Relaxed structures from a DFT study of these cases:
- the H-H pair (interstitial H) in Mo (Im-3m); 108-site supercell
- interstitial H in Mo (Im-3m); 108-site supercell

They can include metastable forms, forms that only their symmetry keeps from distorting, and reference structures, such as a clean host or a free molecule. Many lattices were held, and may come from another functional. Learned potentials proposed many of the starting structures, and made any amorphous part.

A supercell with interstitial H and interstitial H (2 H and 108 Mo atoms), relaxed in r2SCAN:
110
Lattice="0 -9.4647 -9.4647 9.4647 -9.4647 0 -9.4647 -9.4647 0" pbc="T T T"
Mo -1.575 -23.641 -7.899
Mo 1.599 -23.649 -7.898
Mo -4.733 -20.499 -7.888
Mo -1.578 -20.503 -7.887
Mo 1.575 -20.504 -7.889
Mo 4.72 -20.529 -7.898
Mo -7.872 -17.354 -7.892
Mo -4.726 -17.352 -7.889
Mo -1.576 -17.353 -7.889
Mo 1.574 -17.351 -7.887
Mo 4.712 -17.354 -7.899
Mo 7.906 -17.371 -7.926
Mo -4.726 -14.203 -7.89
Mo -1.577 -14.203 -7.889
Mo 1.57 -14.197 -7.888
Mo 4.707 -14.172 -7.899
Mo -1.575 -11.058 -7.892
Mo 1.577 -11.041 -7.89
Mo -3.16 -22.057 -6.31
Mo 0.004 -22.073 -6.31
Mo -6.304 -18.927 -6.31
Mo -3.152 -18.923 -6.31
Mo -0.003 -18.927 -6.31
Mo 3.144 -18.933 -6.31
H 6.771 -17.383 -6.31
H 7.918 -16.235 -6.31
Mo -6.276 -15.774 -6.31
Mo -3.145 -15.784 -6.31
Mo -0.006 -15.777 -6.31
Mo 3.127 -15.769 -6.31
Mo -9.325 -15.729 -6.31
Mo 6.186 -15.651 -6.31
Mo -3.155 -12.653 -6.31
Mo -6.307 -12.623 -6.31
Mo -0.003 -12.626 -6.31
Mo 3.146 -12.611 -6.31
Mo -3.2 -9.605 -6.31
Mo 0.017 -9.482 -6.31
Mo -1.578 -20.503 -4.733
Mo 1.575 -20.504 -4.731
Mo -4.726 -17.352 -4.731
Mo -1.576 -17.353 -4.73
Mo 1.574 -17.351 -4.733
Mo 4.712 -17.354 -4.72
Mo -7.866 -14.184 -4.722
Mo -4.726 -14.203 -4.73
Mo -1.577 -14.203 -4.731
Mo 1.57 -14.197 -4.731
Mo 4.707 -14.172 -4.721
Mo 7.89 -14.176 -4.72
Mo -4.745 -11.064 -4.722
Mo -1.575 -11.058 -4.727
Mo 1.577 -11.041 -4.729
Mo 4.732 -11.035 -4.731
Mo -1.558 -7.906 -4.693
Mo 1.593 -7.89 -4.727
Mo 0 -22.083 -3.156
Mo 0 -18.93 -3.153
Mo 3.153 -18.929 -3.156
Mo -3.151 -15.778 -3.153
Mo 0.001 -15.776 -3.153
Mo 3.152 -15.774 -3.155
Mo 6.305 -15.769 -3.156
Mo -3.153 -12.626 -3.15
Mo 0 -12.621 -3.151
Mo 3.15 -12.615 -3.152
Mo 6.31 -12.616 -3.155
Mo -3.159 -9.474 -3.154
Mo 0.001 -9.466 -3.152
Mo 3.156 -9.464 -3.151
Mo 6.311 -9.466 -3.153
Mo 0.01 -6.305 -3.154
Mo 3.162 -6.311 -3.15
Mo -6.311 -12.619 -3.148
Mo -1.577 -17.353 -1.574
Mo 1.577 -17.352 -1.578
Mo -4.733 -14.197 -1.576
Mo -1.577 -14.201 -1.577
Mo 1.578 -14.194 -1.579
Mo 4.732 -14.197 -1.578
Mo -7.887 -11.042 -1.578
Mo -4.735 -11.042 -1.576
Mo -1.578 -11.042 -1.577
Mo 1.578 -11.042 -1.577
Mo 4.729 -11.042 -1.579
Mo 7.887 -11.042 -1.578
Mo -4.729 -7.888 -1.578
Mo -1.577 -7.888 -1.581
Mo 1.577 -7.887 -1.577
Mo 4.736 -7.888 -1.577
Mo -1.577 -4.736 -1.578
Mo 1.578 -4.729 -1.576
Mo 0.01 -15.77 -0.001
Mo -6.314 -12.615 -0.003
Mo -3.155 -12.616 0.001
Mo 0 -12.618 0.001
Mo 3.154 -12.619 -0.007
Mo -9.464 -9.466 -0.002
Mo -6.308 -9.464 -0.004
Mo -3.153 -9.466 -0.002
Mo 0 -9.465 -0.002
Mo 3.153 -9.465 0.001
Mo 6.305 -9.474 -0.001
Mo -6.303 -6.311 -0.004
Mo -3.151 -6.313 -0.002
Mo 0.001 -6.311 -0.002
Mo 3.152 -6.31 0.001
Mo 6.305 -6.305 0.001
Mo -3.153 -3.162 -0.004
Mo 0 -3.156 -0.004

A supercell with interstitial H and interstitial H (2 H and 108 Mo atoms), relaxed in r2SCAN:
110
Lattice="0 -9.4647 -9.4647 9.4647 -9.4647 0 -9.4647 -9.4647 0" pbc="T T T"
Mo 7.887 -17.352 -7.965
Mo -1.577 -23.648 -7.896
Mo 1.588 -23.648 -7.894
Mo -4.731 -20.503 -7.888
Mo -1.577 -20.502 -7.888
Mo 1.576 -20.503 -7.888
Mo 4.722 -20.521 -7.894
Mo -7.869 -17.352 -7.899
Mo -4.731 -17.352 -7.886
Mo -1.577 -17.352 -7.886
Mo 1.576 -17.352 -7.886
Mo 4.714 -17.352 -7.899
Mo -4.731 -14.201 -7.888
Mo -1.577 -14.202 -7.888
Mo 1.576 -14.201 -7.888
Mo 4.722 -14.183 -7.894
Mo -1.577 -11.056 -7.896
Mo 1.588 -11.056 -7.894
Mo 0.045 -25.141 -6.31
Mo -3.156 -22.062 -6.31
Mo 0.001 -22.062 -6.31
Mo -6.301 -18.93 -6.31
Mo -3.153 -18.924 -6.31
Mo -0.002 -18.924 -6.31
Mo 3.146 -18.93 -6.31
H 6.953 -17.352 -6.31
Mo -6.301 -15.774 -6.31
Mo -3.153 -15.78 -6.31
Mo -0.002 -15.78 -6.31
Mo 3.146 -15.774 -6.31
Mo 6.265 -15.676 -6.31
Mo -6.31 -12.62 -6.31
Mo -3.156 -12.642 -6.31
Mo 0.001 -12.642 -6.31
Mo 3.155 -12.62 -6.31
Mo -3.2 -9.563 -6.31
Mo 0.045 -9.563 -6.31
H -0.644 -7.887 -6.31
Mo -1.577 -20.502 -4.732
Mo 1.576 -20.503 -4.732
Mo -4.731 -17.352 -4.734
Mo -1.577 -17.352 -4.733
Mo 1.576 -17.352 -4.734
Mo 4.714 -17.352 -4.721
Mo -7.877 -14.183 -4.725
Mo -4.731 -14.201 -4.732
Mo -1.577 -14.202 -4.732
Mo 1.576 -14.201 -4.732
Mo 4.722 -14.183 -4.725
Mo 7.887 -14.184 -4.724
Mo -4.743 -11.056 -4.725
Mo -1.577 -11.056 -4.724
Mo 1.588 -11.056 -4.725
Mo 4.734 -11.038 -4.732
Mo -1.577 -7.887 -4.655
Mo 1.596 -7.887 -4.721
Mo 0 -22.08 -3.153
Mo 0.001 -18.928 -3.156
Mo -3.155 -15.776 -3.156
Mo 0.001 -15.776 -3.156
Mo 3.154 -15.774 -3.154
Mo -6.31 -12.62 -3.151
Mo -3.155 -12.624 -3.153
Mo 0 -12.624 -3.153
Mo 3.155 -12.62 -3.151
Mo 6.31 -12.615 -3.153
Mo -6.311 -9.465 -3.154
Mo 3.156 -9.465 -3.154
Mo 6.309 -9.463 -3.156
Mo 3.156 -6.31 -3.154
Mo 6.303 -15.768 -3.148
Mo -3.162 -9.471 -3.148
Mo 0.007 -9.471 -3.148
Mo 0.007 -6.303 -3.148
Mo -1.577 -17.352 -1.585
Mo 1.577 -17.352 -1.582
Mo -4.734 -14.195 -1.579
Mo -1.577 -14.198 -1.579
Mo 1.579 -14.195 -1.579
Mo 4.73 -14.195 -1.576
Mo -7.885 -11.044 -1.579
Mo -4.734 -11.044 -1.576
Mo -1.577 -11.041 -1.576
Mo 1.579 -11.044 -1.576
Mo 4.73 -11.044 -1.579
Mo 7.887 -11.041 -1.579
Mo -4.732 -7.887 -1.573
Mo -1.577 -7.887 -1.57
Mo 1.577 -7.887 -1.573
Mo 4.733 -7.887 -1.582
Mo -1.577 -4.734 -1.576
Mo 1.579 -4.731 -1.576
Mo -3.162 -15.768 -0.007
Mo 0.007 -15.768 -0.007
Mo -6.31 -12.62 -0.004
Mo -3.155 -12.615 -0.002
Mo 0 -12.615 -0.002
Mo 3.155 -12.62 -0.004
Mo -9.458 -9.471 -0.007
Mo -6.309 -9.465 -0.001
Mo -3.155 -9.463 0.001
Mo 0.001 -9.463 0.001
Mo 3.154 -9.465 -0.001
Mo 6.303 -9.471 -0.007
Mo -6.309 -6.31 -0.001
Mo -3.155 -6.311 0.001
Mo 0.001 -6.311 0.001
Mo 3.154 -6.31 -0.001
Mo -3.155 -3.159 -0.002
Mo 0 -3.159 -0.002

A supercell with interstitial H and interstitial H (2 H and 108 Mo atoms), relaxed in r2SCAN:
110
Lattice="0 -9.4647 -9.4647 9.4647 -9.4647 0 -9.4647 -9.4647 0" pbc="T T T"
Mo -3.153 -18.928 -9.463
Mo 0.002 -18.927 -9.462
Mo -3.154 -15.775 -9.462
Mo -0.002 -15.775 -9.462
Mo 7.963 -17.416 -7.951
Mo 1.586 -23.661 -7.889
Mo -1.541 -23.6 -7.892
Mo -4.73 -20.501 -7.888
Mo -1.575 -20.496 -7.887
Mo 1.578 -20.505 -7.887
Mo 4.728 -20.52 -7.891
Mo -7.869 -17.353 -7.889
Mo -4.727 -17.351 -7.887
Mo 1.576 -17.351 -7.886
Mo 4.708 -17.364 -7.899
Mo -1.577 -17.35 -7.885
H 7.099 -15.786 -7.876
Mo -4.73 -14.2 -7.887
Mo -1.578 -14.2 -7.887
Mo 1.574 -14.198 -7.887
Mo 4.711 -14.176 -7.891
Mo -1.573 -11.055 -7.891
Mo 1.581 -11.045 -7.888
Mo -3.159 -22.072 -6.306
Mo 0.004 -22.072 -6.306
Mo -6.307 -18.929 -6.31
Mo -3.154 -18.926 -6.31
Mo -0.002 -18.926 -6.31
Mo 3.146 -18.93 -6.308
H 7.099 -17.341 -6.321
Mo -9.44 -15.763 -6.298
Mo -6.308 -15.776 -6.311
Mo -3.155 -15.777 -6.312
Mo -0.005 -15.775 -6.31
Mo 3.137 -15.773 -6.308
Mo -6.311 -12.622 -6.31
Mo -3.157 -12.63 -6.31
Mo -0.002 -12.625 -6.31
Mo 3.151 -12.617 -6.309
Mo -3.192 -9.527 -6.305
Mo 0.021 -9.485 -6.306
Mo 6.234 -15.711 -6.246
Mo -1.578 -20.504 -4.733
Mo 1.578 -20.507 -4.732
Mo -4.73 -17.352 -4.735
Mo -1.578 -17.352 -4.735
Mo 1.574 -17.352 -4.733
Mo 4.711 -17.356 -4.712
Mo -7.886 -14.197 -4.732
Mo -4.734 -14.199 -4.735
Mo -1.58 -14.199 -4.734
Mo 1.573 -14.196 -4.732
Mo 4.715 -14.183 -4.718
Mo 7.89 -14.189 -4.724
Mo -4.74 -11.052 -4.728
Mo -1.576 -11.048 -4.729
Mo 1.58 -11.043 -4.729
Mo 4.731 -11.039 -4.731
Mo -1.541 -7.892 -4.67
Mo 1.586 -7.889 -4.732
Mo -3.154 -18.929 -3.158
Mo 0.001 -18.93 -3.158
Mo -3.157 -15.775 -3.165
Mo -0.002 -15.774 -3.161
Mo 3.151 -15.773 -3.152
Mo -6.314 -12.619 -3.154
Mo -3.156 -12.622 -3.157
Mo -0.001 -12.619 -3.155
Mo 3.149 -12.615 -3.151
Mo 6.309 -12.617 -3.153
Mo -6.312 -9.468 -3.154
Mo 3.154 -9.466 -3.155
Mo 3.154 -6.31 -3.157
Mo 0 -3.154 -3.154
Mo -3.157 -9.468 -3.15
Mo 0.008 -9.469 -3.145
Mo -3.159 -6.306 -3.142
Mo 0.004 -6.306 -3.142
Mo -1.573 -17.356 -1.59
Mo 1.581 -17.353 -1.58
Mo -4.74 -14.193 -1.587
Mo -1.576 -14.193 -1.583
Mo 1.58 -14.194 -1.578
Mo 4.731 -14.196 -1.574
Mo -7.882 -11.046 -1.582
Mo -4.732 -11.043 -1.578
Mo -1.576 -11.04 -1.575
Mo 1.582 -11.043 -1.578
Mo 4.732 -11.043 -1.578
Mo 7.888 -11.044 -1.58
Mo -4.73 -7.888 -1.572
Mo -1.575 -7.887 -1.567
Mo 1.578 -7.887 -1.575
Mo 4.728 -7.891 -1.59
Mo -1.578 -4.733 -1.574
Mo 1.578 -4.732 -1.577
Mo -3.192 -15.77 -0.062
Mo 0.021 -15.77 -0.021
Mo -3.157 -12.614 -0.004
Mo 0.008 -12.61 -0.004
Mo 3.154 -12.62 -0.001
Mo -9.448 -9.479 -0.014
Mo -6.306 -9.465 -0.001
Mo 3.154 -9.465 0
Mo 6.307 -9.473 -0.008
Mo -6.307 -6.31 0.001
Mo 3.146 -6.308 -0.001
Mo -3.154 -3.158 0.001
Mo 0.001 -3.158 -0.001
Mo 3.152 -3.154 -0.003

A supercell with interstitial H and interstitial H (2 H and 108 Mo atoms), relaxed in r2SCAN:
110
Lattice="0 -9.4647 -9.4647 9.4647 -9.4647 0 -9.4647 -9.4647 0" pbc="T T T"
Mo -6.307 -18.929 -9.463
Mo -3.153 -18.929 -9.461
Mo 0.001 -18.93 -9.462
Mo -6.307 -15.775 -9.463
Mo -3.153 -15.775 -9.461
Mo 0.001 -15.774 -9.462
Mo 4.755 -17.352 -7.965
Mo 7.927 -17.352 -7.951
Mo -1.577 -23.657 -7.892
Mo 1.576 -23.664 -7.888
Mo -4.735 -20.503 -7.887
Mo -1.58 -20.506 -7.887
Mo 1.568 -20.516 -7.891
Mo 4.726 -20.521 -7.895
Mo -7.878 -17.352 -7.887
Mo -4.73 -17.352 -7.884
Mo -1.577 -17.352 -7.883
Mo 1.567 -17.352 -7.898
Mo -4.735 -14.201 -7.887
Mo -1.58 -14.198 -7.887
Mo 1.568 -14.187 -7.891
Mo 4.726 -14.183 -7.895
Mo -1.577 -11.046 -7.892
Mo 1.576 -11.04 -7.888
Mo -3.16 -22.068 -6.31
Mo -0.006 -22.083 -6.31
Mo 3.115 -18.994 -6.31
Mo -6.31 -18.926 -6.31
Mo -3.157 -18.926 -6.31
Mo -0.009 -18.929 -6.31
H 3.949 -17.352 -6.31
H 7.093 -17.352 -6.31
Mo -9.454 -15.764 -6.31
Mo -6.31 -15.778 -6.31
Mo -3.157 -15.778 -6.31
Mo -0.009 -15.775 -6.31
Mo 3.115 -15.71 -6.31
Mo 6.287 -15.697 -6.31
Mo -6.315 -12.633 -6.31
Mo -3.16 -12.635 -6.31
Mo -0.006 -12.621 -6.31
Mo 3.15 -12.606 -6.31
Mo -3.178 -9.543 -6.31
Mo 0.011 -9.475 -6.31
Mo -1.58 -20.506 -4.733
Mo 1.568 -20.516 -4.729
Mo -4.73 -17.352 -4.736
Mo -1.577 -17.352 -4.736
Mo 1.567 -17.352 -4.722
Mo 4.755 -17.352 -4.654
Mo -7.889 -14.199 -4.731
Mo -4.735 -14.201 -4.733
Mo -1.58 -14.198 -4.733
Mo 1.568 -14.187 -4.729
Mo 4.726 -14.183 -4.724
Mo 7.888 -14.193 -4.727
Mo -4.739 -11.056 -4.724
Mo -1.577 -11.046 -4.727
Mo 1.576 -11.04 -4.731
Mo 4.73 -11.038 -4.733
Mo -1.537 -7.887 -4.668
Mo 1.587 -7.887 -4.732
Mo -3.153 -18.929 -3.159
Mo 0.001 -18.93 -3.157
Mo -6.307 -15.775 -3.156
Mo -3.153 -15.775 -3.159
Mo 0.001 -15.774 -3.157
Mo 3.154 -15.769 -3.151
Mo -6.313 -12.623 -3.153
Mo -3.155 -12.623 -3.154
Mo -0.002 -12.619 -3.153
Mo 3.152 -12.616 -3.153
Mo 6.31 -12.617 -3.154
Mo -6.311 -9.47 -3.151
Mo 3.157 -9.464 -3.156
Mo -0.002 -3.155 -3.153
Mo -3.149 -9.473 -3.141
Mo 0.009 -9.469 -3.145
Mo -3.149 -6.302 -3.141
Mo 0.009 -6.306 -3.145
Mo -1.572 -17.352 -1.591
Mo 1.583 -17.352 -1.576
Mo -4.732 -14.197 -1.58
Mo -1.575 -14.195 -1.581
Mo 1.579 -14.195 -1.578
Mo 4.733 -14.197 -1.575
Mo -7.885 -11.045 -1.578
Mo -4.732 -11.043 -1.575
Mo -1.575 -11.044 -1.574
Mo 1.579 -11.045 -1.577
Mo 4.733 -11.043 -1.58
Mo 7.89 -11.044 -1.581
Mo -4.727 -7.887 -1.562
Mo -1.572 -7.887 -1.564
Mo 1.583 -7.887 -1.579
Mo 4.738 -7.887 -1.593
Mo -1.575 -4.731 -1.574
Mo 1.579 -4.73 -1.577
Mo -3.149 -15.766 -0.014
Mo 0.009 -15.771 -0.01
Mo -6.313 -12.616 -0.002
Mo -3.155 -12.617 0
Mo -0.002 -12.62 -0.002
Mo 3.152 -12.623 -0.002
Mo -9.456 -9.469 -0.01
Mo 3.154 -9.47 -0.004
Mo 6.316 -9.473 -0.014
Mo 3.154 -6.305 -0.004
Mo -3.155 -3.158 0
Mo -0.002 -3.155 -0.002

A supercell with interstitial H and interstitial H (2 H and 108 Mo atoms), relaxed in r2SCAN:
110
Lattice="0 -9.4647 -9.4647 9.4647 -9.4647 0 -9.4647 -9.4647 0" pbc="T T T"
Mo -3.156 -22.083 -9.463
Mo -3.155 -18.93 -9.459
Mo -0.001 -18.929 -9.461
Mo -3.154 -15.777 -9.463
Mo -0.003 -15.774 -9.464
Mo 7.956 -17.352 -7.956
Mo 1.589 -23.652 -7.891
Mo -1.577 -23.644 -7.898
Mo -4.732 -20.503 -7.887
Mo -1.578 -20.505 -7.886
Mo 1.575 -20.503 -7.887
Mo 4.722 -20.517 -7.889
H 6.306 -18.151 -7.886
Mo -7.872 -17.351 -7.892
Mo -4.729 -17.351 -7.887
Mo -1.58 -17.352 -7.885
Mo 1.565 -17.348 -7.887
Mo 4.666 -17.318 -7.891
Mo -4.729 -14.197 -7.887
Mo -1.579 -14.199 -7.887
Mo 1.572 -14.193 -7.888
Mo 4.721 -14.181 -7.892
Mo -1.566 -11.059 -7.888
Mo 1.582 -11.04 -7.888
Mo -3.156 -22.077 -6.311
Mo 0.001 -22.077 -6.31
Mo -6.305 -18.926 -6.31
Mo -3.155 -18.927 -6.312
Mo -0.002 -18.927 -6.31
Mo 3.147 -18.928 -6.306
H 7.886 -16.553 -6.306
Mo -6.298 -15.771 -6.31
Mo -3.153 -15.777 -6.31
Mo -0.005 -15.774 -6.31
Mo 3.134 -15.764 -6.306
Mo -9.395 -15.736 -6.307
Mo 6.24 -15.727 -6.298
Mo -6.307 -12.618 -6.308
Mo -3.154 -12.627 -6.309
Mo -0.002 -12.621 -6.309
Mo 3.151 -12.616 -6.31
Mo 0.016 -9.479 -6.306
Mo -3.167 -9.512 -6.24
Mo -1.577 -20.507 -4.736
Mo 1.577 -20.506 -4.732
Mo -4.731 -17.352 -4.734
Mo -1.578 -17.353 -4.736
Mo 1.574 -17.351 -4.733
Mo 4.723 -17.352 -4.723
Mo -7.877 -14.188 -4.727
Mo -4.73 -14.198 -4.732
Mo -1.578 -14.201 -4.733
Mo 1.574 -14.194 -4.731
Mo 4.722 -14.189 -4.729
Mo 7.889 -14.186 -4.722
Mo -4.736 -11.05 -4.722
Mo -1.573 -11.058 -4.721
Mo 1.578 -11.042 -4.731
Mo 4.732 -11.042 -4.735
Mo -1.574 -7.922 -4.666
Mo 1.583 -7.888 -4.729
Mo -3.155 -18.933 -3.167
Mo 0 -18.932 -3.159
Mo -6.309 -15.774 -3.156
Mo -3.155 -15.778 -3.16
Mo 0 -15.775 -3.157
Mo 3.152 -15.774 -3.154
Mo -6.311 -12.62 -3.151
Mo -3.155 -12.624 -3.151
Mo 0.001 -12.623 -3.153
Mo 3.151 -12.619 -3.154
Mo 6.308 -12.621 -3.158
Mo -6.31 -9.466 -3.152
Mo 3.156 -9.465 -3.156
Mo 0.004 -6.309 -3.151
Mo 0.002 -3.157 -3.157
Mo -3.159 -9.475 -3.134
Mo 0.004 -9.473 -3.144
Mo -3.159 -6.311 -3.147
Mo -1.573 -17.353 -1.593
Mo 1.58 -17.352 -1.58
Mo -4.734 -14.197 -1.578
Mo -1.576 -14.199 -1.582
Mo 1.58 -14.194 -1.581
Mo 4.732 -14.198 -1.577
Mo 4.727 -11.052 -1.588
Mo 7.891 -11.052 -1.589
Mo -7.884 -11.045 -1.58
Mo -4.734 -11.045 -1.574
Mo -1.577 -11.046 -1.572
Mo 1.579 -11.044 -1.577
Mo -4.732 -7.889 -1.574
Mo -1.578 -7.891 -1.565
Mo 1.575 -7.887 -1.575
Mo 4.729 -7.886 -1.583
Mo -1.578 -4.736 -1.575
Mo 1.577 -4.73 -1.579
Mo 6.307 -9.503 -0.07
Mo -3.159 -15.761 -0.016
Mo 0.014 -15.765 -0.01
Mo -6.311 -12.616 -0.001
Mo 0.002 -12.618 0.001
Mo 3.157 -12.617 -0.002
Mo -9.455 -9.474 -0.014
Mo -6.307 -9.464 0
Mo 3.151 -9.465 -0.004
Mo -6.305 -6.308 0
Mo 3.144 -6.301 -0.004
Mo -3.155 -3.162 -0.001
Mo -0.001 -3.156 -0.002

A supercell with interstitial H and interstitial H (2 H and 108 Mo atoms), relaxed in r2SCAN:
110
Lattice="0 -9.4647 -9.4647 9.4647 -9.4647 0 -9.4647 -9.4647 0" pbc="T T T"
Mo -3.155 -18.927 -9.463
Mo 0.001 -18.929 -9.461
Mo -3.153 -15.774 -9.463
Mo 0.001 -15.775 -9.46
Mo 7.91 -17.365 -7.958
H -0.002 -24.458 -7.889
Mo -1.64 -23.624 -7.891
Mo 1.639 -23.628 -7.889
Mo -4.736 -20.502 -7.887
Mo -1.579 -20.499 -7.887
Mo 1.577 -20.5 -7.887
Mo 4.727 -20.513 -7.891
Mo -7.869 -17.363 -7.888
Mo 1.577 -17.35 -7.886
Mo -4.727 -17.349 -7.887
Mo -1.577 -17.35 -7.885
Mo 4.718 -17.349 -7.899
Mo -4.724 -14.196 -7.887
Mo -1.577 -14.198 -7.887
Mo 1.573 -14.197 -7.887
Mo 4.714 -14.185 -7.891
Mo -1.576 -11.046 -7.891
Mo 1.576 -11.042 -7.888
Mo -3.167 -22.066 -6.306
Mo -0.003 -22.07 -6.298
Mo -3.155 -18.925 -6.31
Mo -0.002 -18.929 -6.311
Mo 3.148 -18.929 -6.31
H 7.106 -17.35 -6.308
Mo -6.306 -15.776 -6.306
Mo -3.154 -15.775 -6.31
Mo -0.002 -15.775 -6.312
Mo 3.147 -15.773 -6.31
Mo 6.272 -15.712 -6.306
Mo -6.304 -12.614 -6.306
Mo -3.156 -12.628 -6.31
Mo -0.003 -12.625 -6.31
Mo 3.15 -12.616 -6.31
Mo -3.189 -9.526 -6.308
Mo 0.011 -9.483 -6.309
Mo 3.155 -9.463 -6.309
Mo 0.013 -6.332 -6.239
Mo -1.58 -20.505 -4.733
Mo 1.578 -20.507 -4.732
Mo -4.73 -17.352 -4.733
Mo -1.577 -17.353 -4.737
Mo 1.577 -17.353 -4.736
Mo 4.72 -17.352 -4.721
Mo -7.884 -14.197 -4.727
Mo -4.732 -14.198 -4.732
Mo -1.578 -14.199 -4.734
Mo 1.576 -14.197 -4.734
Mo 4.723 -14.188 -4.728
Mo 7.884 -14.191 -4.723
Mo -4.739 -11.049 -4.726
Mo -1.576 -11.047 -4.728
Mo 1.577 -11.044 -4.731
Mo 4.73 -11.038 -4.732
Mo -1.546 -7.895 -4.66
Mo 1.59 -7.895 -4.721
Mo 0.001 -18.933 -3.16
Mo -3.154 -15.775 -3.159
Mo 0.001 -15.777 -3.168
Mo 3.155 -15.774 -3.157
Mo -6.311 -12.62 -3.151
Mo -3.156 -12.621 -3.156
Mo 0 -12.623 -3.158
Mo 3.153 -12.618 -3.154
Mo 6.309 -12.618 -3.154
Mo -6.308 -9.468 -3.156
Mo 3.158 -9.467 -3.154
Mo 6.309 -9.466 -3.157
Mo 3.156 -6.311 -3.152
Mo -3.158 -9.471 -3.149
Mo 0.008 -9.472 -3.143
Mo -3.156 -6.306 -3.149
Mo 0.008 -6.309 -3.133
Mo 0 -3.157 -3.15
Mo -1.579 -17.36 -1.599
Mo 1.585 -17.36 -1.589
Mo -4.734 -14.196 -1.578
Mo -1.581 -14.196 -1.583
Mo 1.584 -14.194 -1.584
Mo 4.734 -14.196 -1.577
Mo -7.885 -11.046 -1.579
Mo -4.734 -11.041 -1.578
Mo -1.578 -11.042 -1.575
Mo 1.581 -11.044 -1.577
Mo 4.733 -11.041 -1.581
Mo 7.888 -11.044 -1.58
Mo -4.729 -7.887 -1.574
Mo -1.575 -7.888 -1.564
Mo 1.581 -7.889 -1.573
Mo 4.734 -7.887 -1.582
Mo -1.577 -4.733 -1.574
Mo 1.579 -4.731 -1.575
Mo 0.008 -15.806 -0.073
Mo -3.161 -15.772 -0.009
Mo -3.164 -12.61 -0.004
Mo 0 -12.608 -0.012
Mo 3.162 -12.613 -0.006
Mo -9.457 -9.477 -0.011
Mo -6.308 -9.465 -0.001
Mo 3.155 -9.465 0
Mo 6.309 -9.468 -0.006
Mo -6.305 -6.311 -0.004
Mo 3.153 -6.308 0.001
Mo -3.154 -3.155 0
Mo 0 -3.158 0.001
Mo 3.151 -3.153 -0.001
